Relaxed structures from a DFT study of 4H-SiC (P63mc) with Be on 6.25% of the Si sites (3.0×10²¹ cm⁻³); periodic array of neutral dopants, site beside 4 C (hexagonal), at the undoped r2SCAN lattice

They can include metastable forms, forms that only their symmetry keeps from distorting, and reference structures, such as a clean host or a free molecule. Many lattices were held, and may come from another functional.

A doped cell (BeSi15C16), relaxed in r2SCAN on the undoped crystal's lattice:
{"group": "P3m1", "cell": {"a": 6.156, "c": 10.077}, "sites": [["Be", "1a", 0, 0, 0.0101], ["C", "1a", 0, 0, 0.1891], ["C", "1a", 0, 0, 0.687], ["C", "1b", "1/3", "2/3", 0.9377], ["C", "1c", "2/3", "1/3", 0.4379], ["C", "3d", 0.0002, 0.5001, 0.1879], ["C", "3d", 0.0006, 0.5003, 0.6868], ["C", "3d", 0.1669, 0.3338, 0.4381], ["C", "3d", 0.3393, 0.1697, 0.9363], ["Si", "1a", 0, 0, 0.4989], ["Si", "1b", "1/3", "2/3", 0.7495], ["Si", "1c", "2/3", "1/3", 0.2494], ["Si", "3d", 0.0005, 0.5002, 0.4993], ["Si", "3d", 0.0014, 0.5007, 0.0011], ["Si", "3d", 0.165, 0.3299, 0.2486], ["Si", "3d", 0.3334, 0.1667, 0.7511]]}

A doped cell (BeSi15C16, net moment 0.5 μB), relaxed in r2SCAN on the undoped crystal's lattice:
{"group": "P3m1", "cell": {"a": 6.156, "c": 10.077}, "sites": [["Be", "1c", "2/3", "1/3", 0.262], ["C", "1a", 0, 0, 0.1873], ["C", "1a", 0, 0, 0.6877], ["C", "1b", "1/3", "2/3", 0.9359], ["C", "1c", "2/3", "1/3", 0.438], ["C", "3d", 0.0001, 0.5, 0.6871], ["C", "3d", 0.0082, 0.5041, 0.1852], ["C", "3d", 0.1664, 0.3329, 0.4387], ["C", "3d", 0.333, 0.1665, 0.9379], ["Si", "1a", 0, 0, 0], ["Si", "1a", 0, 0, 0.5005], ["Si", "1b", "1/3", "2/3", 0.7486], ["Si", "3d", 0.1655, 0.3311, 0.2521], ["Si", "3d", 0.3336, 0.1668, 0.7496], ["Si", "3d", 0.5002, 0.0003, 0.0006], ["Si", "3d", 0.5019, 0.0038, 0.4988]]}
